First-principles data

[r²SCAN] ScIn3GaN5 (R3m, no. 160), (0001) biaxial strain, ε = -2.25%: energy relative to the unstrained cell = 13.98 meV/atom, mean in-plane stress, positive in tension = -7.048 GPa
[PET-MAD-S 1.6 (machine-learned potential)] lanthanum tantalate (Cmc21, no. 36), (100)-plane biaxial strain: +3%, cell clamped out of plane: energy relative to the unstrained cell = 19.13 meV/atom, mean in-plane stress, positive in tension = 7.002 GPa
[AM05] MgZrN2 (I41/amd), -3% biaxial strain in the (001) plane: energy relative to the unstrained cell = 31.77 meV/atom, mean in-plane stress, positive in tension = -15.65 GPa
[vdW-DF-cx] Cu2ZnSiS2Te2 (C2, no. 5), (001) biaxial strain, ε = -0.75%: energy relative to the unstrained cell = 0.782 meV/atom, mean in-plane stress, positive in tension = -0.747 GPa
[AM05] CdSiPBi (I212121, no. 24), +1.2% uniaxial strain parallel to [010]: energy relative to the unstrained cell = 0.550 meV/atom, uniaxial stress, positive in tension = 0.581 GPa
[r²SCAN] beta-lead dioxide (P42/mnm, no. 136), (100) biaxial strain, ε = -2.4%: energy relative to the unstrained cell = 7.203 meV/atom, mean in-plane stress, positive in tension = -3.462 GPa
[GGA-PBEsol] AlGe2Sb (I-42d), +0.8% biaxial strain in the (001) plane: energy relative to the unstrained cell = 0.959 meV/atom, mean in-plane stress, positive in tension = 0.724 GPa
[GFN1-xTB (tight binding)] Ag2TeI4 (I4/m, no. 87), (100) biaxial strain, ε = -1.6%: energy relative to the unstrained cell = 1.788 meV/atom, mean in-plane stress, positive in tension = -0.507 GPa
[HSE] GeSi6C (R3m, no. 160), +2.4% uniaxial strain parallel to [1-100]: energy relative to the unstrained cell = 5.369 meV/atom, uniaxial stress, positive in tension = 3.979 GPa
[GGA-PBEsol] gamma-magnesium orthosilicate, -1.5% uniaxial strain parallel to [111]: energy relative to the unstrained cell = 2.215 meV/atom, uniaxial stress, positive in tension = -4.714 GPa
[r²SCAN] Sr5MgO6 (C2/m, no. 12), (100) biaxial strain, ε = +3% (remark: doubtful: two programs disagree under PBEsol): energy relative to the unstrained cell = 16.60 meV/atom
[PET-OMat-S (machine-learned potential)] Be4Se3O (P-43m, no. 215), under uniaxial strain of +2% in the [110] direction, other dimensions fixed: energy relative to the unstrained cell = 3.267 meV/atom, uniaxial stress, positive in tension = 3.520 GPa
[PET-OMAD-S (machine-learned potential)] ScGaN2 (Cm, no. 8), +1% uniaxial strain parallel to [010]: energy relative to the unstrained cell = 0.686 meV/atom, uniaxial stress, positive in tension = 1.770 GPa
[r²SCAN] RbKAu2SeS (Amm2, no. 38), (001) biaxial strain, ε = +1%: energy relative to the unstrained cell = 0.516 meV/atom, mean in-plane stress, positive in tension = 0.268 GPa
[r²SCAN] Y2CN2O2 (P-3m1, no. 164), (0001) biaxial strain, ε = +1.5%: energy relative to the unstrained cell = 3.878 meV/atom, mean in-plane stress, positive in tension = 3.140 GPa
[PET-MAD-S 1.6 (machine-learned potential)] TaVWRu (P4mm), -3% uniaxial strain along [110]: energy relative to the unstrained cell = 10.75 meV/atom, uniaxial stress, positive in tension = -7.535 GPa